formula, space group, theory, remark, elastic constant C11 [GPa], elastic constant C12 [GPa], elastic constant C44 [GPa]
Ru₂Cu, "Fm3̄m, no. 225", DFT (PBEsol), doubtful: the cell is unstable against strain in DFT, 201.8, 229.5, -202.2